RPBE at r2SCAN's lattice run on GaN (gallium nitride), substitutional O impurity at the N site complexed with a substitutional B impurity at the Ga site, q = +1, point group Cs finished: mean distance from B to 3 N neighbours (for the defect's B) = 1.530 Å, mean distance from O to 3 Ga neighbours (for the defect's O) = 1.945 Å